C$_{10}$H$_{18}$N$_{8}$O$_{14}$U (P$\bar{1}$) / r2SCAN+rVV10 shifted to the HSE06 gap / refractive index at long wavelengths 1.66 / electronic permittivity 2.77 / refractive index at 589 nm 1.69 / birefringence at long wavelengths 0.176 / birefringence at 589 nm 0.192 / Abbe number 34
Tl$_{2}$GdP$_{2}$S$_{7}$ (C2/m) / r2SCAN+rVV10 / field gradient Vzz (Gd) -14.3 ×10²¹ V/m² / field gradient's asymmetry (Gd) 0.38 / quadrupole coupling size (Gd) 440 MHz / highest NQR line (Gd) 225 MHz
KTlCu$_{2}$Cl$_{4}$ (I222) / r2SCAN+rVV10 / volume 25.4 Å³/atom
Rb$_{2}$CuCl$_{4}$ (P4/mmm) / r2SCAN+rVV10 / hole mass (in the ab plane) 7.8 m_e
DyTmO$_{2}$(OH)$_{2}$ (Pm) / r2SCAN / mean electron effective mass 0.47 m_e
Y$_{2}$Pt$_{2}$Zn$_{15}$ (R$\bar{3}$m) / r2SCAN / mean Bader basin volume (Y) 16.1 Å³ / mean Bader basin volume (Pt) 21.1 Å³ / mean Bader basin volume (Zn) 14.7 Å³
RbK2CuF6 (P21/c) / r2SCAN / calculated least direct gap 2.30 eV
Fr4RhO4 (C2/m) / r2SCAN+rVV10 / mean spins with what they induce (Rh) 3 μB